DFT results

Task: estimate the r2SCAN ΔSCF on HSE06 geometries result for an N atom (bonded to 1 Si at 1.83 Å and 3 Ga at 1.93 to 1.96 Å; 3.1 Å from the defect's centre; 0.7 Å into the GaN from the interface at the N face (000-1) of GaN) at an N dangling bond (backed by three Ga) with O in place of the N (charge 0; 1.1 Å into the GaN from the interface at the N face (000-1) of GaN) in a stack of slab of GaN with SiO2-covered polar faces (remark: atoms' shifts narrowly missed their lab check; one small model of the interface).
Answer: N 1s core-level shift relative to the mean binding energy inside defect-free GaN 0.25 eV